Compound  Symmetry  System  Theory  Remark  Result
Zr3N4  Pnma  (201) slab  r2SCAN+rVV10  may be polar  surface energy 2.17 J/m²
In3AlAs4  P-43m  -  G0W0@r2SCAN, with spin-orbit coupling where it matters, at 300 K  -  density-of-states mass of the holes by G0W0 0.93 mₑ
Y4Ga4O11  P1  -  r2SCAN meta-GGA  -  electronic permittivity by r2SCAN 4.94
SrCa2Zn2  Cmmm  -  DFT (PBEsol)  -  phonon-limited resistivity at 300 K along the best direction 16.12 μΩ cm; ratio of the highest to the lowest resistivity by direction 2.84; phonon-limited resistivity at 77 K by Ziman's formula 4.78 μΩ cm; rise of the phonon-limited resistivity with temperature at 300 K 0.347 % per K; Drude lifetime of the electrons at 300 K 12.8 fs; plasma energy in PBEsol 3.99 eV
HfIn  P4/mmm  species: In  r2SCAN meta-GGA  -  energy to give off solid In 0.36 eV per In atom; mass that the first step gives off as In 15.7 %
HfTi2N4  Cmcm  -  r2SCAN meta-GGA  -  bulk modulus 266 GPa
Pr3GaTe2  C2/m  -  r2SCAN+rVV10  -  density 6.55 g/cm³; energy above competing phases 16 meV/atom; states at Fermi level 0.24 per eV per atom
BaSiTeO6  P312  -  a fit to the RPA's screening (on r2SCAN's bands)  -  inverse range of the screening 1.41 Å⁻¹